Simulation summary

When MgSb2(010) in P2_1/m, no. 11 (t_film = 4.0 Å) is calculated with optB88-vdW (remark: doubtful: it includes the strain energy of another functional's geometry), the E_surf is 0.5 J m-2. When carbon incorporated on the nitrogen sublattice (C_N) (site 1 of 2) in beta-Ge3N4 in P6_3/m, no. 176 (substituted fraction x = 1/16) is calculated with DFT (PBEsol) (remark: doubtful), the substitutional energy is 2.9 eV. When a neutral oxygen self-interstitial (O_i) in polar orthorhombic HfO2 in Pca2_1, no. 29 (Hf-rich environment, 24 atoms per supercell) is calculated with optB88-vdW (remark: doubtful: it includes the strain energy of another functional's geometry), the formation enthalpy is 7.5 eV. When IrGe(001) in Pnma, no. 62 (t_film = 12.5 Å) is calculated with r2SCAN+rVV10 (remark: doubtful: it includes the strain energy of another functional's geometry), the E_surf is 1.9 J m-2. When tellurium incorporated on the iodine sublattice (Te_I) in KI in Immm, no. 71 (doped with 12.5% tellurium and biaxially strained by -2.25% in the (110) plane) is calculated with DFT (PBEsol), the net spin magnetic moment per cell is 1 Bohr magnetons and the largest atomic spin magnetic moment is 0.410 Bohr magnetons. When a free-standing 2D crystal of alpha-GeSe (4 layers thick) is calculated with DFT-LDA, the directionally averaged hole effective mass (harmonic mean) is 0.318 m₀. When a (0001)-oriented film of CuAg2 (parent-cubic {111} orientation, with a thickness of about 13 Å) is calculated with WC, the computed bandgap energy is 0.0 eV. When ordered Sn0.5Si0.5O2(010) in Cmmm, no. 65 (t_film = 13.0 Å) is calculated with HSE06@PBE, the IP is 8.6 eV.